{"compound": "Co4Rh3", "space_group": "I4/mmm", "system": "copper atom occupying a cobalt lattice site (Cu_Co) (site 2 of 2), 1 in 20", "method": "BEEF-vdW", "DOS near EF (about ±0.4 eV) [states/eV per atom]": 1.331, "spin polarization near the Fermi level [%]": -24.82, "M_tot per cell [Bohr magnetons]": 37.64, "maximum local spin moment [Bohr magnetons]": 1.754}
{"compound": "Cr6Ge5NbSn", "space_group": "P-6m2", "method": "TM", "DOS near EF (about ±0.4 eV) [states/eV per atom]": 0.926}
{"compound": "Nb3Te4", "space_group": "P6_3/m", "system": "scandium atom occupying a niobium lattice site (Sc_Nb), 16.7% Sc", "method": "r2SCAN", "DOS near EF (about ±0.4 eV) [states/eV per atom]": 0.438}
{"compound": "ScPd2Ag", "space_group": "P4/mmm", "method": "vdW-DF3-opt1", "DOS near EF (about ±0.4 eV) [states/eV per atom]": 0.564}
{"compound": "Ga2AlN2P", "space_group": "P3m1", "system": "In substituting for Ga (next to 4 N), 1 in 8", "method": "r2SCAN", "DOS near EF (about ±0.4 eV) [states/eV per atom]": 0.055}
{"compound": "Cr4Mo", "space_group": "I4/m", "system": "neutral molybdenum monovacancy (V_Mo), 25-atom cell", "method": "LDA", "remark": "doubtful: the average over energy may be far from the value at the Fermi level itself, and can even change the other way", "DOS near EF (about ±0.4 eV) [states/eV per atom]": 0.844}
{"compound": "Al12Mn", "space_group": "Im-3", "system": "thallium atom occupying an aluminum lattice site (Tl_Al), 4.17% Tl", "method": "vdW-DF-cx", "DOS near EF (about ±0.4 eV) [states/eV per atom]": 0.319}
{"compound": "AlCa5Zn2", "space_group": "Fmmm", "system": "neutral aluminum monovacancy (V_Al), 32-atom cell", "method": "optB88-vdW", "DOS near EF (about ±0.4 eV) [states/eV per atom]": 0.925}
{"compound": "Co2ZrSi2", "space_group": "I4/mmm", "method": "LDA", "DOS near EF (about ±0.4 eV) [states/eV per atom]": 0.602}
{"compound": "α-titanium", "space_group": "P6_3/mmc", "system": "substitutional platinum (Pt_Ti), 1 in 36", "method": "r2SCAN", "DOS near EF (about ±0.4 eV) [states/eV per atom]": 1.173}
{"compound": "ordered Zr0.5Ti0.5Se2", "space_group": "P2/m", "method": "rev-vdW-DF2", "remark": "doubtful: the average over energy may be far from the value at the Fermi level itself, and can even change the other way", "DOS near EF (about ±0.4 eV) [states/eV per atom]": 0.299}
{"compound": "BaBi4Br2O6", "space_group": "I4/mmm", "system": "neutral oxygen monovacancy (V_O) (next to 4 Bi), 26-atom cell", "method": "r2SCAN", "DOS near EF (about ±0.4 eV) [states/eV per atom]": 0.176}
{"compound": "Al3Hf2Zr2", "space_group": "P6/mmm", "system": "niobium atom occupying a zirconium lattice site (Nb_Zr), 1 in 12", "method": "r2SCAN", "DOS near EF (about ±0.4 eV) [states/eV per atom]": 0.525}
{"compound": "MoNb2S8Ta", "space_group": "Pmm2", "system": "neutral molybdenum on the niobium site (Mo_Nb) (site 2 of 2), 24-atom cell", "method": "r²SCAN+SOC", "DOS near EF (about ±0.4 eV) [states/eV per atom]": 0.503}
{"compound": "Sc4AsPSb2", "space_group": "P4/mmm", "method": "rev-vdW-DF2", "DOS near EF (about ±0.4 eV) [states/eV per atom]": 0.169}
{"compound": "GeTa2", "space_group": "I4/mcm", "system": "tin atom occupying a germanium lattice site (Sn_Ge), 12.5% Sn", "method": "r2SCAN", "DOS near EF (about ±0.4 eV) [states/eV per atom]": 0.571}
{"compound": "Ti4C3As", "space_group": "P63/mmc", "system": "B substituting for C (site 1 of 2), 16.7% B", "method": "r²SCAN+rVV10", "DOS near EF (about ±0.4 eV) [states/eV per atom]": 0.348}
{"compound": "CCoFeMnSc", "space_group": "Pmmm", "method": "HSE06", "DOS near EF (about ±0.4 eV) [states/eV per atom]": 0.374, "spin polarization near the Fermi level [%]": -12.40, "maximum local spin moment [Bohr magnetons]": 3.080}
{"compound": "CuIn5Y", "space_group": "P4/mmm", "system": "neutral interstitial yttrium (Y_i), 28-atom cell", "method": "HSE06", "DOS near EF (about ±0.4 eV) [states/eV per atom]": 0.326}
{"compound": "Ca2Pd3Bi", "space_group": "R-3m", "system": "Sr substituting for Ca, 25% Sr", "method": "PBEsol", "DOS near EF (about ±0.4 eV) [states/eV per atom]": 0.453}
{"compound": "BaPt2Zn2", "space_group": "I4/mmm", "method": "TM", "DOS near EF (about ±0.4 eV) [states/eV per atom]": 0.375}
{"compound": "Au15Pt", "space_group": "P-6m2", "method": "HSEsol", "DOS near EF (about ±0.4 eV) [states/eV per atom]": 0.248}
{"compound": "C5Ti3WZr", "space_group": "R3m", "method": "TM", "DOS near EF (about ±0.4 eV) [states/eV per atom]": 0.263}
{"compound": "CrN2Nb2Ta", "space_group": "P4/nmm", "method": "HSE06", "DOS near EF (about ±0.4 eV) [states/eV per atom]": 0.382}